When substitutional Zr on the Ti site (Zr_Ti) in D019 Ti3In [P6_3/mmc] (1 out of 18) is calculated with DFT (r2SCAN), the density of states within about 0.4 eV of the Fermi energy is 1.117 states/eV per atom.
When substitutional Br on the Te site (Br_Te) (site 6 of 6) in HfMo3Se2Te6 [P3m1] (1 out of 24) is calculated with HSE03, the density of states within about 0.4 eV of the Fermi energy is 0.169 states/eV per atom.
We ran DFT (LDA) on ZrMoSeTe3 [P3m1] and found that its density of states within about 0.4 eV of the Fermi energy is 0.404 states/eV per atom.
When substitutional N on the C site (N_C) (site 4 of 8) in Nb3Si5C8 [P3m1] (doped with 12.5% nitrogen) is calculated with DFT (LDA), the density of states within about 0.4 eV of the Fermi energy is 0.420 states/eV per atom.
We ran optPBE-vdW on Nb4ZnSnC2 [P-6m2] and found that its density of states within about 0.4 eV of the Fermi energy is 0.508 states/eV per atom.
We ran MS-PBEl on Hf3Zr2TiAg6 [Cmm2] and found that its density of states within about 0.4 eV of the Fermi energy is 0.527 states/eV per atom.
When Sc2Ir5B2Si [P4/mbm] is calculated with DFT (r2SCAN), the density of states within about 0.4 eV of the Fermi energy is 0.231 states/eV per atom.
When Ta7MoSi4 [C2] (pair arrangement: intermediate) is calculated with DFT (LDA), the density of states within about 0.4 eV of the Fermi energy is 0.641 states/eV per atom.
When a neutral C interstitial defect (C_i) in Au5Ag [P4/mmm] (supercell size: 24 atoms) is calculated with r2SCAN+SOC, the density of states within about 0.4 eV of the Fermi energy is 0.313 states/eV per atom.
When L12 TiPt3 is calculated with HSE12s, the density of states within about 0.4 eV of the Fermi energy is 0.379 states/eV per atom.
When substitutional W on the Mo site (W_Mo) in Mo2ReSnS8 [Imm2] (1 out of 4) is calculated with rev-vdW-DF2, the density of states within about 0.4 eV of the Fermi energy is 0.118 states/eV per atom.
We ran DFT (PBEsol) on substitutional Ga on the Nb site (Ga_Nb) (site 1 of 3) in Nb5Si3 [Fmmm] (1 out of 20) and found that its density of states within about 0.4 eV of the Fermi energy is 0.427 states/eV per atom.
We ran TM on Ti4Si2CdSb5 [C2] (close pair) and found that its density of states within about 0.4 eV of the Fermi energy is 0.575 states/eV per atom.
We ran DFT (r2SCAN) on a neutral missing Ta atom (v_Ta) (site 3 of 3) in Ta3W2N5 [Amm2] (supercell size: 50 atoms) and found that its density of states within about 0.4 eV of the Fermi energy is 0.270 states/eV per atom.
When substitutional Co on the Pd site (Co_Pd) (site 1 of 3) in Sr2Pd4InAs3 [C222] (1 out of 12) is calculated with DFT (PBEsol), the density of states within about 0.4 eV of the Fermi energy is 0.556 states/eV per atom, the spin polarization around the Fermi energy is -5.17 %, the net μ_spin per cell is 1.075 Bohr magnetons and the largest atomic spin magnetic moment is 0.944 Bohr magnetons.
We ran DFT (PBEsol) on substitutional Co on the Ru site (Co_Ru) (site 2 of 2) in Ru2Si [Pnma] (1 out of 16) and found that its density of states within about 0.4 eV of the Fermi energy is 0.799 states/eV per atom.
We ran HSE03 on Ti substituting for Cr in CrIr3 [Pm-3m] (1 in 8) and found that its density of states within about 0.4 eV of the Fermi energy is 0.569 states/eV per atom, its spin polarization around the Fermi energy is 34.40 %, its net μ_spin per cell is 10.44 Bohr magnetons and its largest atomic spin magnetic moment is 2.928 Bohr magnetons.
When Tl substituting for Ga in ScZn2Ga2 [I4/mmm] (1 in 10) is calculated with GAM, the density of states within about 0.4 eV of the Fermi energy is 0.305 states/eV per atom.
When Sr4Cu3Ga [Pmm2] is calculated with hybrid DFT (HSE06), the density of states within about 0.4 eV of the Fermi energy is 0.567 states/eV per atom.
We ran TM on Ti4Nb2CN5 [C2/m] and found that its density of states within about 0.4 eV of the Fermi energy is 0.408 states/eV per atom.
When Sr4MoWO8 [Cmmm] is calculated with DFT (PBEsol), the density of states within about 0.4 eV of the Fermi energy is 0.334 states/eV per atom, the spin polarization around the Fermi energy is -10.64 % and the largest atomic spin magnetic moment is 0.846 Bohr magnetons.
We ran hybrid DFT (HSE06) on substitutional Bi on the Sb site (Bi_Sb) in InAlPSb [P3m1] (doped with 5.56% bismuth) and found that its density of states within about 0.4 eV of the Fermi energy is 0.038 states/eV per atom.
When Ir2Co8NiPt [C2] is calculated with BEEF-vdW, the density of states within about 0.4 eV of the Fermi energy is 1.238 states/eV per atom, the spin polarization around the Fermi energy is -39.24 % and the largest atomic spin magnetic moment is 1.762 Bohr magnetons.
We ran vdW-DF-C09 on substitutional Pb on the As site (Pb_As) in AuBi2As [R3m] (1 out of 7) and found that its density of states within about 0.4 eV of the Fermi energy is 0.449 states/eV per atom.
When substitutional N on the C site (N_C) (next to 6 Ti) in Ti2W2AlC3 [P-6m2] (doped with 5.56% nitrogen) is calculated with DFT (r2SCAN), the density of states within about 0.4 eV of the Fermi energy is 0.495 states/eV per atom.
We ran DFT (PBEsol) on ZrCoZn [P-62m] and found that its density of states within about 0.4 eV of the Fermi energy is 0.852 states/eV per atom, its GH is 39.90 GPa, its Young's modulus (Voigt–Reuss–Hill average) is 110.1 GPa, its elastic stiffness constant C11 is 195.0 GPa, its elastic stiffness constant C12 is 131.2 GPa and its elastic stiffness constant C13 is 140.0 GPa.
We ran DFT (PBEsol) on neutral interstitial N (N_i) in Zr4Mo4CN7 [Pm] (supercell size: 32 atoms) and found that its density of states within about 0.4 eV of the Fermi energy is 0.353 states/eV per atom.
We ran r2SCAN+SOC on a neutral Y vacancy in Y2Au2In [P4/mbm] (30-atom cell) and found that its density of states within about 0.4 eV of the Fermi energy is 0.569 states/eV per atom.
We ran hybrid DFT (HSE06) on ScHf2Pt2 [P4/mbm] and found that its density of states within about 0.4 eV of the Fermi energy is 0.685 states/eV per atom.
When BaLa5Sb6 [C2/m] is calculated with r2SCAN+SOC, the density of states within about 0.4 eV of the Fermi energy is 0.433 states/eV per atom.
When Fe5Co6In [C2/m] is calculated with DFT (PBEsol), the density of states within about 0.4 eV of the Fermi energy is 0.816 states/eV per atom, the spin polarization around the Fermi energy is -57.95 % and the largest atomic spin magnetic moment is 2.810 Bohr magnetons.
We ran DFT (PBEsol) on substitutional Sn on the Al site (Sn_Al) in Ti6RuAlC4 [P-6m2] (1 out of 4) and found that its density of states within about 0.4 eV of the Fermi energy is 0.380 states/eV per atom.